- tetragonal YbB₂C [P4₂/mbc, No. 135]: r2SCAN calculated band gap with spin-orbit coupling 0.00 eV
- La4InSnN [Cmcm]: r2SCAN calculated band gap with spin-orbit coupling 0.00 eV